Within r2SCAN meta-GGA, the Cu₂Bi₃Sb₃O₁₄(101̄1) surface (R3̄m) is found to have a surface formation energy of 1.08 J/m². Within r2SCAN+rVV10, a (110) slab of cesium sodium zinc telluride (CsNaZnTe₂) (C2/c) (remark: perhaps lowered by a distortion) is found to have a surface formation energy of 0.29 J/m². The (10-14) surface of Pd3Se2 (R32) was studied in r2SCAN meta-GGA, where its surface formation energy equals 0.69 J/m². A (121) slab of Ca-Au compound CaAu₂ (Imma) was studied in r2SCAN+rVV10, where its surface formation energy equals 0.91 J/m². A (010) slab of lead zirconium oxide (PbZrO₄) (P2/c) was studied in r2SCAN+rVV10, where its surface formation energy equals 1.20 J/m². A (211) slab of Zr-Os compound Zr₃Os (I4̄2m) was studied in r2SCAN meta-GGA, where its surface formation energy equals 1.83 J/m². Within r2SCAN+rVV10, the Hg₂CuBSe₄(110) surface (I4̄) is found to have a surface formation energy of 0.44 J/m². Within r2SCAN meta-GGA, the (101) surface of ZrMoSi (Pnma) is found to have a surface formation energy of 2.35 J/m². A (101̄1) slab of holmium iridium germanide (HoIr₃Ge₇) (R3̄c) was studied in r2SCAN+rVV10, where its surface formation energy equals 1.57 J/m². the Al₈SiO₁₄(011) surface (Pmc2₁) was studied in r2SCAN meta-GGA (remark: may be polar), where its surface formation energy equals 1.28 J/m². The (201) surface of BeRh2O4 (Pnma) was studied in r2SCAN+U (remark: may be polar), where its surface formation energy equals 2.13 J/m². Within r2SCAN meta-GGA, a (011) slab of SiTe (silicon monotelluride) (Pnma) is found to have a surface formation energy of 0.03 J/m². A (112) slab of Sc-Mg-Ir compound Sc₆MgIr₅ (Immm) was studied in r2SCAN meta-GGA, where its surface formation energy equals 1.67 J/m². the NbI₂Br₂(112) surface (Immm) was studied in r2SCAN+rVV10, where its surface formation energy equals 0.22 J/m². Within r2SCAN meta-GGA, the Zr₂Se₂S(101̄) surface (C2/m) is found to have a surface formation energy of 0.45 J/m². The (11-20) surface of θ-TaN (P-6m2) was studied in r2SCAN meta-GGA, where its surface formation energy equals 3.48 J/m². Within r2SCAN meta-GGA, a (101̄2) slab of Ba-Ga-Sn compound Ba₂Ga₃Sn (P3m1) is found to have a surface formation energy of 0.59 J/m². The (111) surface of Ti2NbBi (P42/mmc) was studied in DFT-LDA, where its surface formation energy equals 1.68 J/m². Within r2SCAN meta-GGA, a (001) slab of erbium yttrium aluminum oxide (ErYAl₂O₆) (Pmc2₁) is found to have a surface formation energy of 1.76 J/m². Within r2SCAN meta-GGA, a (131) slab of zirconium copper oxide (Zr₄CuO₂) (Cmcm) is found to have a surface formation energy of 1.72 J/m². Within r2SCAN meta-GGA, a (210) slab of Ba-Au-Ga compound BaAuGa (P2₁3) is found to have a surface formation energy of 0.78 J/m². Within r2SCAN meta-GGA, a (311̄) slab of Pd-Cu compound Pd₄Cu₃ (C2/m) is found to have a surface formation energy of 1.52 J/m². the La₃NTe₃(001) surface (Pnma) was studied in r2SCAN meta-GGA, where its surface formation energy equals 0.32 J/m². The (10-12) surface of InV2Cl6 (P-31m) was studied in r2SCAN meta-GGA, where its surface formation energy equals 0.16 J/m². A (0001) slab of platinum telluride (PtTe) (R3̄m) was studied in r2SCAN+D4, where its surface formation energy equals 0.29 J/m². the Mg₆SeS₅(131) surface (C2/m) was studied in r2SCAN meta-GGA, where its surface formation energy equals 0.46 J/m². A (112̄) slab of potassium cobalt oxide (K₆Co₂O₇) (P2₁/c) was studied in r2SCAN+U (remark: may be polar), where its surface formation energy equals 0.46 J/m². the Hf₄CO(111) surface (P2₁/c) was studied in r2SCAN+rVV10, where its surface formation energy equals 2.60 J/m². The (100) surface of V2SiO4 (Fd-3m) was studied in r2SCAN+U, where its surface formation energy equals 1.77 J/m². Within r2SCAN+rVV10, the SnCd₂SiAs₄(211) surface (I4̄) is found to have a surface formation energy of 0.79 J/m². Within r2SCAN meta-GGA, a (221) slab of Li-Cu-In compound Li₂CuIn (F4̄3m) is found to have a surface formation energy of 0.83 J/m². The (311) surface of CdRh2S4 (Fd-3m) was studied in r2SCAN meta-GGA (remark: may be polar), where its surface formation energy equals 1.03 J/m².